First-principles data

- gaseous MoCl3(NCMe)2⁻, quintet, in loosely held pieces, anion of: bis(acetonitrile)trichloromolybdenum: r²SCAN-D4//ωB97X-D3(BJ) (remark: a ground state's spin is unsure) spin-state splitting E_triplet − E_quintet (no ZPE) -0.10 eV